Calculated properties

Formula  Functional  Remark  Result
ML BiOCl on a Cu(111) electrode  r2SCAN+rVV10 with HSE06 band edges  this method failed a lab check: a barrier's change between two contacts, against spectra  φ_Bp 3.798 eV
film of a-Y0.8Sr0.2O1.02N0.25 on GaN  r2SCAN with hybrid band edges  a learned potential made the glass  hole barrier height -0.244 eV
film of a-Y2O3 on GaN  r2SCAN with hybrid band edges  a learned potential made the glass  hole barrier height 0.878 eV
ML BiOCl on a Pb(111) electrode  r2SCAN+rVV10 with HSE06 band edges  this method failed a lab check: a barrier's change between two contacts, against spectra  φ_Bp 3.859 eV
amorphous Ti0.7Sn0.3O2 on 4H-SiC  r2SCAN with hybrid band edges  a learned potential made the glass  hole barrier height 1.852 eV
crystalline Os on amorphous ZrO2 with 2 O/nm² between them  r2SCAN with HSE06 band edges  a learned potential made the glass; doubtful  φ_Bp 3.211 eV
film of AuCr on a-Al2O3  r2SCAN with HSE06 band edges  a learned potential made the glass; doubtful  φ_Bp 3.804 eV
film of a-Ga2Ge2O7 on 4H-SiC  r2SCAN with hybrid band edges  a learned potential made the glass  hole barrier height 3.18 eV
crystalline HfZrC2 on amorphous HfO2 with 7 O/nm² between them  r2SCAN with HSE06 band edges  a learned potential made the glass; doubtful  φ_Bp 4.336 eV
crystalline Nb3MoC4 on amorphous Al2O3 with 2 O/nm² between them  r2SCAN with HSE06 band edges  a learned potential made the glass; doubtful  φ_Bp 3.136 eV
crystalline Zr3Mo on amorphous HfSiO4 with 2 O/nm² between them  r2SCAN with HSE06 band edges  a learned potential made the glass; doubtful  φ_Bp 5.036 eV
Ti3Al on amorphous Al2O3  r2SCAN with HSE06 band edges  a learned potential made the glass; doubtful  φ_Bp 4.60 eV